First-principles data

| Crystal | Case | Functional | Remark | Result |
|---|---|---|---|---|
| oxidative addition RhCl₃(g) + GeH₄(g) → RhH(GeH₃)Cl₃(g) | - | transition-state theory with Eckart tunneling on CCSD(T)//ωB97X-D3(BJ) | the same calculation in ωB97M-V missed its lab check on rates; a ground state's spin is unsure; part of the path wasn't followed, so the barrier may be higher; overstated, as the saddle lies below the reactants; may be far slower at low pressure; its basis overbinds saddles with such heavy atoms, so the barrier is probably too low | log10 of the rate constant in cm³ molecule⁻¹ s⁻¹ (100 °C, high-pressure limit) -9.5; log10 of the rate constant in cm³ molecule⁻¹ s⁻¹ (200 °C, high-pressure limit) -9.5; log10 of the rate constant in cm³ molecule⁻¹ s⁻¹ (300 °C, high-pressure limit) -9.7; log10 of the rate constant in cm³ molecule⁻¹ s⁻¹ (400 °C, high-pressure limit) -10.0 |
| gas-phase proton-transfer reaction Al(CH₃)(NH₂)Cl + NH₃ → Al(NH₂)₂Cl + CH₄ | - | transition-state theory with Eckart tunneling on r2SCAN-D4//ωB97X-D3(BJ) | the same calculation in ωB97M-V missed its lab check on rates | log10 of the rate constant in cm³ molecule⁻¹ s⁻¹ (100 °C, high-pressure limit) -15.5; log10 of the rate constant in cm³ molecule⁻¹ s⁻¹ (200 °C, high-pressure limit) -15.1; log10 of the rate constant in cm³ molecule⁻¹ s⁻¹ (300 °C, high-pressure limit) -14.7; log10 of the rate constant in cm³ molecule⁻¹ s⁻¹ (400 °C, high-pressure limit) -14.4 |
| insertion reaction GeH₄ + SiHCl → GeH₃SiH₂Cl in the gas phase | - | transition-state theory with Eckart tunneling on PW6B95-D3(BJ)//ωB97X-D3(BJ) | the same calculation in ωB97M-V missed its lab check on rates; a lower saddle may exist; may be far slower at low pressure | log10 of the rate constant in cm³ molecule⁻¹ s⁻¹ (100 °C, high-pressure limit) -13.4; log10 of the rate constant in cm³ molecule⁻¹ s⁻¹ (200 °C, high-pressure limit) -13.3; log10 of the rate constant in cm³ molecule⁻¹ s⁻¹ (300 °C, high-pressure limit) -13.1; log10 of the rate constant in cm³ molecule⁻¹ s⁻¹ (400 °C, high-pressure limit) -13.0 |
| gas-phase reaction MoH2Cp2 + SiH(NH2)3 → MoH3Cp + Si(NH2)3(cyclo[CHCHCHCHCH]) | second reactant: a molecular model of a hydride on nitride; surface modeled: silicon nitride | transition-state theory with Eckart tunneling on ωB97M-V//ωB97X-D3(BJ) | not checked against measurements; another of the model's groups binds in the highest saddle, which may lie too low; needs a change of spin, so may be far slower | log10 of the rate constant in cm³ molecule⁻¹ s⁻¹ (100 °C, singlet path, high-pressure limit) -47.7; log10 of the rate constant in cm³ molecule⁻¹ s⁻¹ (200 °C, singlet path, high-pressure limit) -39.6; log10 of the rate constant in cm³ molecule⁻¹ s⁻¹ (300 °C, singlet path, high-pressure limit) -35.5; log10 of the rate constant in cm³ molecule⁻¹ s⁻¹ (400 °C, singlet path, high-pressure limit) -32.5 |
| gas-phase protolysis Pt(CH3)2(cod) + CH3CH(CH3)OH → Pt(CH3CH(CH3)O)(CH3)(cod) + CH4 | cod: 1,5-cyclooctadiene | transition-state theory with Eckart tunneling on PW6B95-D3(BJ)//ωB97X-D3(BJ) | the same calculation in ωB97M-V missed its lab check on rates | log10 of the rate constant in cm³ molecule⁻¹ s⁻¹ (100 °C, high-pressure limit) -33.1; log10 of the rate constant in cm³ molecule⁻¹ s⁻¹ (200 °C, high-pressure limit) -29.7; log10 of the rate constant in cm³ molecule⁻¹ s⁻¹ (300 °C, high-pressure limit) -27.4; log10 of the rate constant in cm³ molecule⁻¹ s⁻¹ (400 °C, high-pressure limit) -25.7 |
| gas-phase proton-transfer reaction SiHCl(OH)₂ + H₂O → SiH(OH)₃ + HCl | - | transition-state theory with Eckart tunneling on r2SCAN-D4//ωB97X-D3(BJ) | the same calculation in ωB97M-V missed its lab check on rates | log10 of the rate constant in cm³ molecule⁻¹ s⁻¹ (100 °C, high-pressure limit) -22.4; log10 of the rate constant in cm³ molecule⁻¹ s⁻¹ (200 °C, high-pressure limit) -20.7; log10 of the rate constant in cm³ molecule⁻¹ s⁻¹ (300 °C, high-pressure limit) -19.5; log10 of the rate constant in cm³ molecule⁻¹ s⁻¹ (400 °C, high-pressure limit) -18.7 |
| gas-phase proton-transfer reaction RuH₂(PF₃)₄ + HCl → RuHCl(PF₃)₄ + H₂ | - | transition-state theory with Eckart tunneling on PW6B95-D3(BJ)//ωB97X-D3(BJ) (ωB97X-V for some structures) | the same calculation in ωB97M-V missed its lab check on rates | log10 of the rate constant in cm³ molecule⁻¹ s⁻¹ (100 °C, high-pressure limit) -34.3; log10 of the rate constant in cm³ molecule⁻¹ s⁻¹ (200 °C, high-pressure limit) -29.7; log10 of the rate constant in cm³ molecule⁻¹ s⁻¹ (300 °C, high-pressure limit) -26.7; log10 of the rate constant in cm³ molecule⁻¹ s⁻¹ (400 °C, high-pressure limit) -24.6 |
| gas-phase abstraction Rh(C2H4)2(acac) + NH2 → Rh(CH3C(O)CHC(CH2)O)(C2H4)2 + NH3 | acac: acetylacetonate | transition-state theory with Eckart tunneling on r2SCAN-D4//ωB97X-D3(BJ) | not checked against measurements | log10 of the rate constant in cm³ molecule⁻¹ s⁻¹ (100 °C, high-pressure limit) -13.4; log10 of the rate constant in cm³ molecule⁻¹ s⁻¹ (200 °C, high-pressure limit) -13.3; log10 of the rate constant in cm³ molecule⁻¹ s⁻¹ (300 °C, high-pressure limit) -13.2; log10 of the rate constant in cm³ molecule⁻¹ s⁻¹ (400 °C, high-pressure limit) -13.1 |
| the gas-phase ligand exchange MoO2I2 + BCl3 → MoO2ClI + BCl2I | - | transition-state theory with Eckart tunneling on PBE0-D3(BJ)//ωB97X-D3(BJ) | not checked against measurements; a lower saddle may exist | log10 of the rate constant in cm³ molecule⁻¹ s⁻¹ (100 °C, high-pressure limit) -23.3; log10 of the rate constant in cm³ molecule⁻¹ s⁻¹ (200 °C, high-pressure limit) -21.5; log10 of the rate constant in cm³ molecule⁻¹ s⁻¹ (300 °C, high-pressure limit) -20.3; log10 of the rate constant in cm³ molecule⁻¹ s⁻¹ (400 °C, high-pressure limit) -19.4 |
| MoO₂F₂(g) + CH₃CH(CH₃)OH(g) → MoO₂(CH₃CH(CH₃)O)F(g) + HF(g) | - | transition-state theory with Eckart tunneling on CCSD(T)//ωB97X-D3(BJ) | the same calculation in ωB97M-V missed its lab check on rates; its basis overbinds saddles with such heavy atoms, so the barrier is probably too low | log10 of the rate constant in cm³ molecule⁻¹ s⁻¹ (100 °C, high-pressure limit) -14.5; log10 of the rate constant in cm³ molecule⁻¹ s⁻¹ (200 °C, high-pressure limit) -14.7; log10 of the rate constant in cm³ molecule⁻¹ s⁻¹ (300 °C, high-pressure limit) -14.8; log10 of the rate constant in cm³ molecule⁻¹ s⁻¹ (400 °C, high-pressure limit) -14.9 |
| gas-phase proton-transfer reaction WO(NH₂)₃Cl + NH₃ → WO(NH₂)₄ + HCl | - | transition-state theory with Eckart tunneling on CCSD(T)//ωB97X-D3(BJ) | the same calculation in ωB97M-V missed its lab check on rates; its basis overbinds saddles with such heavy atoms, so the barrier is probably too low | log10 of the rate constant in cm³ molecule⁻¹ s⁻¹ (100 °C, high-pressure limit) -23.6; log10 of the rate constant in cm³ molecule⁻¹ s⁻¹ (200 °C, high-pressure limit) -21.2; log10 of the rate constant in cm³ molecule⁻¹ s⁻¹ (300 °C, high-pressure limit) -19.7; log10 of the rate constant in cm³ molecule⁻¹ s⁻¹ (400 °C, high-pressure limit) -18.7 |
| gas-phase protolysis Ti(CH₃CH(CH₃)O)4 + CH₃OH → Ti(CH₃CH(CH₃)O)3(CH₃O) + CH₃CH(CH₃)OH | - | transition-state theory with Eckart tunneling on PBE0-D3(BJ)//ωB97X-D3(BJ) | the same calculation in ωB97M-V missed its lab check on rates | log10 of the rate constant in cm³ molecule⁻¹ s⁻¹ (100 °C, high-pressure limit) -16.1; log10 of the rate constant in cm³ molecule⁻¹ s⁻¹ (200 °C, high-pressure limit) -16.0; log10 of the rate constant in cm³ molecule⁻¹ s⁻¹ (300 °C, high-pressure limit) -15.8; log10 of the rate constant in cm³ molecule⁻¹ s⁻¹ (400 °C, high-pressure limit) -15.7 |
| gas-phase proton-transfer reaction MoO(CH₃O)₂Cl₂ + CH₃OH → MoO(CH₃O)₃Cl + HCl | - | transition-state theory with Eckart tunneling on r2SCAN-D4//ωB97X-D3(BJ) | the same calculation in ωB97M-V missed its lab check on rates | log10 of the rate constant in cm³ molecule⁻¹ s⁻¹ (100 °C, high-pressure limit) -13.0; log10 of the rate constant in cm³ molecule⁻¹ s⁻¹ (200 °C, high-pressure limit) -13.3; log10 of the rate constant in cm³ molecule⁻¹ s⁻¹ (300 °C, high-pressure limit) -13.5; log10 of the rate constant in cm³ molecule⁻¹ s⁻¹ (400 °C, high-pressure limit) -13.6 |
| bimolecular gas-phase exchange MoH(O)₂Br + SiH₄ → MoH₂(O)₂ + SiH₃Br | - | transition-state theory with Eckart tunneling on PBE0-D3(BJ)//ωB97X-D3(BJ) | not checked against measurements | log10 of the rate constant in cm³ molecule⁻¹ s⁻¹ (100 °C, high-pressure limit) -23.9; log10 of the rate constant in cm³ molecule⁻¹ s⁻¹ (200 °C, high-pressure limit) -21.6; log10 of the rate constant in cm³ molecule⁻¹ s⁻¹ (300 °C, high-pressure limit) -20.2; log10 of the rate constant in cm³ molecule⁻¹ s⁻¹ (400 °C, high-pressure limit) -19.1 |
| gas-phase proton-transfer reaction SiF₄ + CH₃SH → SiF₃SCH₃ + HF | - | transition-state theory with Eckart tunneling on PW6B95-D3(BJ)//ωB97X-D3(BJ) | the same calculation in ωB97M-V missed its lab check on rates | log10 of the rate constant in cm³ molecule⁻¹ s⁻¹ (100 °C, high-pressure limit) -34.5; log10 of the rate constant in cm³ molecule⁻¹ s⁻¹ (200 °C, high-pressure limit) -30.1; log10 of the rate constant in cm³ molecule⁻¹ s⁻¹ (300 °C, high-pressure limit) -27.2; log10 of the rate constant in cm³ molecule⁻¹ s⁻¹ (400 °C, high-pressure limit) -25.2 |
| the gas-phase ligand exchange Ir(CH2CHCHCH2)Cp + Al(CH3)3 → Ir(CH2CHCHCH2)(CH3) + Al(CH3)2Cp | - | transition-state theory with Eckart tunneling on PW6B95-D3(BJ)//ωB97X-D3(BJ) | not checked against measurements; in ωB97M-V at 300 °C it's limited by the products' separation, so only an upper bound | log10 of the rate constant in cm³ molecule⁻¹ s⁻¹ (100 °C, high-pressure limit) -32.4; log10 of the rate constant in cm³ molecule⁻¹ s⁻¹ (200 °C, high-pressure limit) -27.3; log10 of the rate constant in cm³ molecule⁻¹ s⁻¹ (300 °C, high-pressure limit) -24.0; log10 of the rate constant in cm³ molecule⁻¹ s⁻¹ (400 °C, high-pressure limit) -22.2 |
| protonolysis reaction Co(CH₂CHCH₂)(CO)₃ + HN(CH₃)₂ → Co(N(CH₃)₂)(CO)₃ + CH₃CHCH₂ in the gas phase | - | transition-state theory with Eckart tunneling on ωB97M-V//ωB97X-D3(BJ) | this method missed its lab check on rates; needs a change of spin, so may be far slower | log10 of the rate constant in cm³ molecule⁻¹ s⁻¹ (100 °C, triplet path, high-pressure limit) -29.9; log10 of the rate constant in cm³ molecule⁻¹ s⁻¹ (200 °C, triplet path, high-pressure limit) -26.4; log10 of the rate constant in cm³ molecule⁻¹ s⁻¹ (300 °C, triplet path, high-pressure limit) -24.1; log10 of the rate constant in cm³ molecule⁻¹ s⁻¹ (400 °C, triplet path, high-pressure limit) -22.3 |
| gas-phase ligand exchange Ta((CH3)3CN)(N(CH3)2)3 + SiH2Cl2 → TaH((CH3)3CN)(N(CH3)2)2 + SiHCl2N(CH3)2 | - | transition-state theory with Eckart tunneling on PW6B95-D3(BJ)//ωB97X-D3(BJ) | not checked against measurements | log10 of the rate constant in cm³ molecule⁻¹ s⁻¹ (100 °C, high-pressure limit) -18.8; log10 of the rate constant in cm³ molecule⁻¹ s⁻¹ (200 °C, high-pressure limit) -18.2; log10 of the rate constant in cm³ molecule⁻¹ s⁻¹ (300 °C, high-pressure limit) -17.8; log10 of the rate constant in cm³ molecule⁻¹ s⁻¹ (400 °C, high-pressure limit) -17.5 |
| the gas-phase oxidative addition RhCl(CO) + H2S → RhH(SH)Cl(CO) | - | transition-state theory with Eckart tunneling on ωB97M-V//ωB97X-D3(BJ) | this method missed its lab check on rates; in ωB97M-V at 300 °C it's limited by collisions, so only an upper bound; needs a change of spin, so may be far slower; another path, which needs no crossing of spins, may set the rate; overstated, as the saddle lies below the reactants; may be far slower at low pressure | log10 of the rate constant in cm³ molecule⁻¹ s⁻¹ (100 °C, singlet path, high-pressure limit) -9.4; log10 of the rate constant in cm³ molecule⁻¹ s⁻¹ (200 °C, singlet path, high-pressure limit) -9.3; log10 of the rate constant in cm³ molecule⁻¹ s⁻¹ (300 °C, singlet path, high-pressure limit) -9.4; log10 of the rate constant in cm³ molecule⁻¹ s⁻¹ (400 °C, singlet path, high-pressure limit) -9.6 |
| gas-phase protolysis TaH3Cp2 + HI → TaH2Cp2I + H2 | - | transition-state theory with Eckart tunneling on PBE0-D3(BJ)//ωB97X-D3(BJ) | the same calculation in ωB97M-V missed its lab check on rates | log10 of the rate constant in cm³ molecule⁻¹ s⁻¹ (100 °C, high-pressure limit) -18.8; log10 of the rate constant in cm³ molecule⁻¹ s⁻¹ (200 °C, high-pressure limit) -17.4; log10 of the rate constant in cm³ molecule⁻¹ s⁻¹ (300 °C, high-pressure limit) -16.5; log10 of the rate constant in cm³ molecule⁻¹ s⁻¹ (400 °C, high-pressure limit) -15.8 |
| bimolecular gas-phase exchange Pt(CH₃)₂F₄ + Al(CH₃)₃ → Pt(CH₃)₃F₃ + Al(CH₃)₂F | - | transition-state theory with Eckart tunneling on ωB97M-V//ωB97X-D3(BJ) | not checked against measurements; the pair may be trapped as a complex | log10 of the rate constant in cm³ molecule⁻¹ s⁻¹ (100 °C, high-pressure limit) -22.2; log10 of the rate constant in cm³ molecule⁻¹ s⁻¹ (200 °C, high-pressure limit) -20.9; log10 of the rate constant in cm³ molecule⁻¹ s⁻¹ (300 °C, high-pressure limit) -20.0; log10 of the rate constant in cm³ molecule⁻¹ s⁻¹ (400 °C, high-pressure limit) -19.3 |
| the gas-phase protolysis RhF6 + CH3OH → Rh(CH3O)F5 + HF | - | transition-state theory with Eckart tunneling on PBE0-D3(BJ)//ωB97X-D3(BJ) | the same calculation in ωB97M-V missed its lab check on rates; in ωB97M-V at 300 °C it's limited by collisions, so only an upper bound; a structure keeps a stray imaginary mode; needs a change of spin, so may be far slower; overstated, as the saddle lies below the reactants | log10 of the rate constant in cm³ molecule⁻¹ s⁻¹ (100 °C, quartet path, high-pressure limit) -9.4; log10 of the rate constant in cm³ molecule⁻¹ s⁻¹ (200 °C, quartet path, high-pressure limit) -9.5; log10 of the rate constant in cm³ molecule⁻¹ s⁻¹ (300 °C, quartet path, high-pressure limit) -9.7; log10 of the rate constant in cm³ molecule⁻¹ s⁻¹ (400 °C, quartet path, high-pressure limit) -9.9 |
| gas-phase proton-transfer reaction Al(C₂H₅)₃ + PH₃ → Al(C₂H₅)₂(PH₂) + C₂H₆ | - | transition-state theory with Eckart tunneling on PW6B95-D3(BJ)//ωB97X-D3(BJ) | the same calculation in ωB97M-V missed its lab check on rates | log10 of the rate constant in cm³ molecule⁻¹ s⁻¹ (100 °C, high-pressure limit) -23.0; log10 of the rate constant in cm³ molecule⁻¹ s⁻¹ (200 °C, high-pressure limit) -21.1; log10 of the rate constant in cm³ molecule⁻¹ s⁻¹ (300 °C, high-pressure limit) -19.8; log10 of the rate constant in cm³ molecule⁻¹ s⁻¹ (400 °C, high-pressure limit) -18.8 |
| gas-phase proton-transfer reaction Ti(OH)I₃ + H₂O → Ti(OH)₂I₂ + HI | - | transition-state theory with Eckart tunneling on PW6B95-D3(BJ)//ωB97X-D3(BJ) | the same calculation in ωB97M-V missed its lab check on rates; a structure keeps a stray imaginary mode | log10 of the rate constant in cm³ molecule⁻¹ s⁻¹ (100 °C, high-pressure limit) -18.6; log10 of the rate constant in cm³ molecule⁻¹ s⁻¹ (200 °C, high-pressure limit) -17.5; log10 of the rate constant in cm³ molecule⁻¹ s⁻¹ (300 °C, high-pressure limit) -16.8; log10 of the rate constant in cm³ molecule⁻¹ s⁻¹ (400 °C, high-pressure limit) -16.2 |